Task: estimate the r²SCAN result for Au$_{12}$Ge (Im-3, #204).
Answer: Au 5d orbital occupancy per atom 9.7, occupied Au 5d band center relative to the Fermi level -4.26 eV, Ge 4s orbital occupancy per atom 1.7, occupied Ge 4s band center relative to the Fermi level -8.61 eV, Ge 4p orbital occupancy per atom 2.9 and occupied Ge 4p band center relative to the Fermi level -4.89 eV

Task: estimate the r²SCAN result for La3Ni2PtZn3 (P-62m).
Answer: resistivity–mean free path product along the worst axis 19.5 ×10⁻¹⁶ Ω m²

Task: estimate the r²SCAN result for Y$_5$PtAg$_2$ (Pbam, #55).
Answer: average Bader volume of Y 18.6 Å³, average Bader volume of Pt 40.4 Å³ and average Bader volume of Ag 36.5 Å³

Task: estimate the HSE06 result for YMn2AlO2(BO3)2 (Pc).
Answer: calculated bandgap energy 4.2 eV

Task: estimate the r²SCAN result for YZrAu (P21/m).
Answer: average Bader volume of Y 16.8 Å³, average Bader volume of Zr 21.0 Å³ and average Bader volume of Au 34.1 Å³

Task: estimate the r²SCAN result for SrPd$_2$In$_2$ (P4/nmm, #129).
Answer: unscreened free-carrier plasma energy ħω_p 4.95 eV, minimum unscreened plasma energy over polarizations 3.58 eV, lowest volume plasmon energy E$_p$ 10.41 eV, plasmonic quality factor −ε$_1$/ε$_2$ at 633 nm 1.3, opaque-surface solar absorptance α$_{sol}$ 28 % and visible light transmission (VLT) through a 10 nm film 44 %

Task: estimate the r²SCAN result for FeGa$_2$Al$_6$ (P-62m, #189).
Answer: N(E$_F$) 0.23 per eV per atom

Task: estimate the r2SCAN+rVV10 result for Co$_2$AsTe$_2$ (P6$_3$/mmc, #194).
Answer: unscreened free-carrier plasma energy ħω_p 3.65 eV, minimum unscreened plasma energy over polarizations 2.30 eV, lowest volume plasmon energy E$_p$ 6.88 eV, plasmonic quality factor −ε$_1$/ε$_2$ at 633 nm 0.09, opaque-surface solar absorptance α$_{sol}$ 46 % and visible light transmission (VLT) through a 10 nm film 31 %

Task: estimate the r²SCAN result for PrCuAl$_3$ (I4mm, #107).
Answer: average imaginary part of the interband relative permittivity (800–2500 nm) 34

Task: estimate the r²SCAN result for Ca$_2$AgTeO$_6$ (P1, #1).
Answer: principal EFG component V$_{zz}$ at the Ag site -8.41 ×10²¹ V/m², EFG asymmetry parameter η at the Ag site 0.26, principal EFG component V$_{zz}$ at the Te site -8.82 ×10²¹ V/m² and EFG asymmetry parameter η at the Te site 0.15

Task: estimate the r2SCAN+rVV10 result for LaGaSe$_2$ (Pm, #6).
Answer: volume 25 A^3/atom

Q: What does r²SCAN give for Ti6IrN (P-1)?
A: The N(E$_F$) including spin-orbit coupling is 0.65 per eV per atom and the SOC-corrected cohesive energy is 5.68 eV per atom.